{"formula": "hcp Ru (112̄2)[11̄00] symmetric tilt grain boundary containing Ni", "case": "substitutional at the most open Ru site, one solute per 0.95 nm²", "xc": "DFT (r2SCAN)", "remark": "this method missed its lab check", "dopant or impurity segregation energy, bulk Ru substitutional site as zero (negative if trapped) [eV]": -0.08}